Computed values

When protactinium mononitride [Fm-3m, cubic] is calculated with r2SCAN+rVV10, the formation energy is -1.8 eV/atom. We ran r2SCAN on AgHg2AlS4 [I-4] and found that its formation energy is -0.5 eV/atom. We ran r2SCAN+rVV10 on NiHfY [P4/nmm, tetragonal] and found that its formation energy is -0.3 eV/atom. We ran r2SCAN+rVV10 on NaCo2(SeO4)2(OH)·H2O [Cm, monoclinic] and found that its formation energy is -1.1 eV/atom. When Al4RhNi3 [P4/mmm, tetragonal] is calculated with r2SCAN, the formation energy is -0.8 eV/atom. We ran r2SCANh on cubic spinel zinc indate and found that its formation energy is -1.8 eV/atom. We ran r2SCANh on La2Ca3BaSb2O12 [P1, triclinic] and found that its formation energy is -2.9 eV/atom. When CuGaAl4Se8 [P-4] is calculated with r2SCAN, the formation energy is -0.9 eV/atom.